Simulation summary

| Formula | Space group | Method | Remark | Energy per atom referenced to the Cmce structure [meV per atom] |
|---|---|---|---|---|
| cubic CS₂ | Pa-3, no. 205 | PBE0 | doubtful: it includes the strain energy of another functional's geometry | 1601 |
| hexagonal CSe₂ | P6₃/mmc, no. 194 | RPA@r2SCAN | - | 1005 |